Simulation summary

At the rev-vdW-DF2 level, the (0001) facet of Pt2Si3 [No. 194] (12.1 Å film) shows an E_vac − EF of 4.51 eV.
At the GGA-PBEsol level, the (110) surface of AlFe2Si [Fm-3m] (7.9 Å film) (remark: doubtful) shows an E_vac − EF of 4.91 eV.
According to GGA-PBEsol, the (0 0 1) facet of η-Ta2N3 (8.1 Å film) has an E_vac − EF of 4.53 eV.
At the LDA level, the (1 0 0) facet of Nb2W3Mo2 [No. 12] (4.9 Å film) shows an E_vac − EF of 4.19 eV.
According to GGA-PBEsol, the (11-20) facet of HfSiC2 [No. 186] (5.0 Å film) has an E_vac − EF of 3.74 eV.
According to GGA-PBE, the (1 0 0) facet of rutile-type iridium dioxide (6.7 Å film) has an E_vac − EF of 6.25 eV.
According to GGA-PBE, the (001) surface of PdNiSi2 [P21/m] (5.9 Å film) has an E_vac − EF of 4.57 eV.
According to GGA-PBE, the (0001) facet of NbCo3 [No. 194] (4.1 Å film) has an E_vac − EF of 4.64 eV.
At the GGA-PBE level, the (110) surface of B2 NiMn [Pm-3m] (12.2 Å film) shows an E_vac − EF of 4.38 eV.
At the r²SCAN level, the (1 0 0) facet of PdNiGeSi [No. 31] (7.0 Å film) shows an E_vac − EF of 4.59 eV.
At the LDA level, the (11-20) facet of In2PAs [No. 166] (7.8 Å film) shows an E_vac − EF of 4.94 eV.
According to GGA-PBEsol, the (0 1 0) facet of 2-manganese tetraphosphide (16.1 Å film) (remark: doubtful) has an E_vac − EF of 5.17 eV.
According to r²SCAN, the (1 0 0) facet of W2MoSi6 [No. 12] (7.8 Å film) has an E_vac − EF of 4.58 eV.
According to GGA-PBEsol, the (10-10) facet of tungsten mononitride (WN) [No. 186] (10.0 Å film) has an E_vac − EF of 4.89 eV. Experiment gives WN (phase not stated) a work function of 5 eV.
At the GGA-PBE level, the (100) surface of LuRu2Si2 [I4/mmm] (6.2 Å film) shows an E_vac − EF of 4.42 eV.
According to GGA-PBE, the (1 0 0) facet of epsilon-dititanium nitride [No. 136] (7.4 Å film) has an E_vac − EF of 3.28 eV.